Calculated properties

crystal, system, theory, remark, result
amorphous SiO2 with 4.1 OH/nm², "band of the symmetric Si-O stretch of O bonded to two Si (mixed with the skeletal bend at Si bonded to C, Cl and two O; the higher in wavenumber of 2 such; 3 modes per cell) at the reacting site after the step O-H* + O-Si(nPr)Cl2* → (O)2Si(nPr)Cl* + HCl (earlier: Si(nPr)Cl3 binds at O-H and loses Cl as HCl), simulation cell of 1.5 nm²", r²SCAN+rVV10, "such values missed their lab check in r2SCAN+rVV10; one small patch, and a learned potential made the glass; the product may have lower forms; less sure, as it couples to atoms that were held", "harmonic vibrational frequency of the band's lowest mode 785 cm⁻¹; harmonic vibrational frequency of the band's highest mode 842 cm⁻¹; ν̃_harm (E ⊥ surface) 797 cm⁻¹; infrared absorption wavenumber (harmonic approx., in-plane field) 804 cm⁻¹"
pristine hexagonal La2O3(0001), "band of the La-O stretch of O bonded to La and Mo (mixed with the antisymmetric La-O stretch of O bonded to three La and Mo; the lower in wavenumber of 2 such; 2 modes per cell) at the reacting site after the step MoO2Cl2 → MoO2Cl* + Cl*, simulation cell of 1.2 nm²", r²SCAN+rVV10, such values missed their lab check in r2SCAN+rVV10; the product may have lower forms, harmonic vibrational frequency of the band's lowest mode 318 cm⁻¹; harmonic vibrational frequency of the band's highest mode 326 cm⁻¹
pristine Ru(0001) slab, "band of the symmetric C-H stretch of CH3 bonded to C (2 modes per cell) at the reacting site after the step ZnEt2 → ZnEt* + Et*, simulation cell of 1.0 nm²", r²SCAN+rVV10, such values missed their lab check in r2SCAN+rVV10; the product may have lower forms, harmonic vibrational frequency of the band's lowest mode 2981 cm⁻¹; harmonic vibrational frequency of the band's highest mode 2992 cm⁻¹
amorphous InGaZnO4 with 6.9 OH per nm², "band of the antisymmetric deformation of CH3 bonded to Si (4 modes per cell) at the reacting site before the step O-H* + O-SiMe2(NMe2)* → (O)2SiMe2* + HNMe2 (earlier: SiMe2(NMe2)2 binds at O-H and loses NMe2 as HNMe2), 1.2 nm² cell", r²SCAN+rVV10, "such values missed their lab check in r2SCAN+rVV10; one small patch, and a learned potential made the glass", harmonic vibrational frequency of the band's lowest mode 1428 cm⁻¹; harmonic vibrational frequency of the band's highest mode 1456 cm⁻¹
hydroxylated α-Al2O3(1-102) surface with 4.1 terminal and 4.1 bridging OH groups per nm², "band of the Al-O stretch of OH bonded to Al (5 modes per cell), simulation cell of 1.2 nm²", r²SCAN+rVV10, such values missed their lab check in r2SCAN+rVV10, harmonic vibrational frequency of the band's lowest mode 673 cm⁻¹; harmonic vibrational frequency of the band's highest mode 686 cm⁻¹
"aminated monoclinic HfO2(001), with 3.8 bridging NH2 and 3.8 bridging OH per nm²", "band of the wag of NH2 bonded to two Hf (mixed with the twist of NH2 bonded to two Hf; 3 modes per cell) at the reacting site before the step N-H* + HfCl4 → N-HfCl3* + HCl, 1.1 nm² cell", r²SCAN+rVV10, such values missed their lab check in r2SCAN+rVV10, harmonic vibrational frequency of the band's lowest mode 724 cm⁻¹; harmonic vibrational frequency of the band's highest mode 733 cm⁻¹
"Mo(110)-(2×1)-O surface, 0.5 ML O in threefold hollows", "band of the antisymmetric deformation of CH3 bonded to N (3 modes per cell) at the reacting site after the step SiMe3(NMe2) → SiMe3* + NMe2*, simulation cell of 1.1 nm²", r²SCAN+rVV10, such values missed their lab check in r2SCAN+rVV10; the product may have lower forms, harmonic vibrational frequency of the band's lowest mode 1450 cm⁻¹; harmonic vibrational frequency of the band's highest mode 1481 cm⁻¹
pristine Ir(111) slab, "band of the antisymmetric deformation of CH3 bonded to Ga (mixed with the antisymmetric deformation of CH3 bonded to Ir; 4 modes per cell) at the reacting site after the step GaMe3 → GaMe2* + Me*, simulation cell of 1.0 nm²", r²SCAN+rVV10, such values missed their lab check in r2SCAN+rVV10; the product may have lower forms, harmonic vibrational frequency of the band's lowest mode 1405 cm⁻¹; harmonic vibrational frequency of the band's highest mode 1434 cm⁻¹